Task: estimate the WC result for KLaSe2 (space group P63/mmc).
Answer: computed energy band gap 2.18 eV

Task: estimate the optB86b-vdW result for Al1 Ga1 N2 Y6 (space group No. 225).
Answer: B0 94 GPa